crystal  space group  system  functional  volume [Å^3/atom]
RuFeGa2  P4/mmm  at 6 GPa  GGA-PBE  12.8
SnSi11  C222  -  GGA-PBEsol  16.1